Computed values

TiIr$_{2}$Cu (P4/mmm, no. 123) / PET-OMAD-S (machine-learned potential) (remark: without LO-TO splitting) / highest phonon wavenumber at q = 0 (without LO–TO splitting): 226 1/cm
GaAl3P3N (Amm2) / PBEsol (remark: without LO-TO splitting) / highest phonon wavenumber at q = 0 (without LO–TO splitting): 598 1/cm